First-principles data

At the transition-state theory on HSE06-D3(BJ)//r2SCAN+rVV10 level, tetrakis(dimethylamido)hafnium adsorbed on a full inhibitor layer of (3-aminopropyl)triethoxysilane (bound by APTES + H* → SiC7H18NO2* + C2H6O; 1.7 per nm²) on amorphous HfO<sub>2</sub> with 6.7 OH/nm² (1.19 nm² cell, gas at 10 Pa) (remark: not checked against measurements; one patch of a glass that a learned potential made; with estimated vibrations) shows a lg θ<sub>eq</sub> for molecular adsorption at 250 °C, with no reactions considered of -6.8. According to transition-state theory on rev-vdW-DF2//r2SCAN+rVV10, Mo(CO)6 adsorbed on a full inhibitor layer of bis(dimethylamino)dimethylsilane (bound by SiMe2(NMe2)2 → SiC4H12N* + C2H6N*; 1.1 per nm²), less one molecule per cell, on bare TiN(100) (1.78 nm² cell, gas at 10 Pa) (remark: not checked against measurements; its electronic state is in doubt; with estimated vibrations) has a lg θ<sub>eq</sub> for molecular adsorption at 250 °C, with no reactions considered of -2.6. At the transition-state theory on optB88-vdW//r2SCAN+rVV10 level, SiH3(NSi2H6) adsorbed on a full inhibitor layer of aniline (bound by aniline → C6H6N* + ½ H2; 2.7 per nm²) on clean W(110) surface (1.48 nm² cell, gas at 10 Pa) (remark: not checked against measurements; it binds more strongly between the inhibitors; with estimated vibrations) shows a lg θ<sub>eq</sub> for molecular adsorption at 250 °C, with no reactions considered of -5.2. At the transition-state theory on rev-vdW-DF2//r2SCAN+rVV10 level, HfI4 adsorbed on a full inhibitor layer of butylphosphonic acid (bound by BuPO3H2 → PC4H10O3* + ½ H2; 5.4 per nm²) on clean Cu(111) surface (1.48 nm² cell, gas at 10 Pa) (remark: not checked against measurements; with estimated vibrations) shows a lg θ<sub>eq</sub> for molecular adsorption at 250 °C, with no reactions considered of -11.7. According to transition-state theory on r2SCAN+rVV10, (cyclopentadienyl)tris(dimethylamido)hafnium adsorbed on a full inhibitor layer of CF3COOH (bound by CF3COOH + OH* → C2O2F3* + H2O; 3.4 per nm²), less one molecule per cell, on amorphous SiO<sub>2</sub> with 4.1 OH/nm² (1.45 nm² cell, gas at 10 Pa) (remark: not checked against measurements; one patch of a glass that a learned potential made; the slab has a lower form; with estimated vibrations) has a lg θ<sub>eq</sub> for molecular adsorption at 250 °C, with no reactions considered of -8.4.